Calculated properties

LAK on r2SCAN geometries run on amorphous mixed oxide of indium, gallium and zinc in the atomic proportions 4:2:3, O atom (bonded to 1 In and 3 Zn; 3.72 Å from the defect) at interstitial H (charge -1; as H on metal; nearest metals In at 1.8 Å, Zn at 2.3 Å, In at 2.8 Å, Zn at 3.0 Å and Zn at 3.1 Å) (remark: such values missed their lab check; a learned potential made the glass; usually not the lowest form at this charge) finished: ¹⁷O C_Q = -3.40 MHz
r2SCAN+rVV10//rev-vdW-DF2 run on bond scission of adsorbed HN(CH3)2 that gives CH3NHCH2* and H* on ruthenium (10-11) (remark: the same calculation in rev-vdW-DF2 missed its lab check) finished: activation energy from the adsorbed reactant = 0.55 eV, transition-state level on the energy profile, with the gas-phase reactant as zero = -1.13 eV